Compound & Case & Method & Remark & Result \\
\hline
SiO₂(101) (α-cristobalite, 4.9 single silanols/nm²) & band of the Si-O stretch of O bonded to Mg and Si (one mode per cell) at the reacting site after the step O-SiMe3* + MgCp2 → O-Mg(C5H5)* + Si(C5H5)Me3 (earlier: SiMe3(NMe2) binds at O-H and loses NMe2 as HNMe2), 1.6 nm² surface cell & r2SCAN+rVV10 & not checked against measurements; the product may have lower forms & per-cell infrared absorption intensity for light polarized normal to the surface 220 km/mol \\
β-Si₃N₄(0001) with surface densities of 6.0 nm⁻² for NH₂ and 6.0 nm⁻² for NH & band of the free N-H stretch of hydrogen-bonded NH2 bonded to Si (one mode per cell) at the reacting site after the step N-HfCl2(NH2)* + NH3 → N-HfCl(NH2)2* + HCl (earlier: HfCl4 binds at N-H and loses Cl as HCl, then NH3 replaces the grafted group's Cl with NH2, releasing HCl), 1.5 nm² surface cell & PBEsol & not checked against measurements; the product may have lower forms; rough, from few k-points & IR intensity per cell summed over both in-plane directions 32 km/mol \\
Si(100)-(2×1) with the dangling bond of each dimer atom saturated by H & band of the symmetric B-Cl stretch of Cl bonded to B (mixed with the Si-B stretch of B bonded to two Cl and Si; motion of the slab's own bonds; the lower in wavenumber of 2 such; one mode per cell) at the reacting site after the step Si-H* + BCl3 → Si-BCl2* + HCl, 1.2 nm² surface cell & rev-vdW-DF2 & not checked against measurements; the product may have lower forms; less sure, as it couples to atoms that were held & per-cell infrared absorption intensity for light polarized normal to the surface 3.0 km/mol \\
pristine Ir(111) slab & band of the umbrella of CH3 bonded to N (mixed with the antisymmetric deformation of CH3 bonded to N; 3 modes per cell) at the reacting site before the step NMe2* + H* → HNMe2 (earlier: HNMe2 dissociates at a bond to H), 1.0 nm² surface cell & rev-vdW-DF2 & not checked against measurements & per-cell infrared absorption intensity for light polarized normal to the surface 1.7 km/mol \\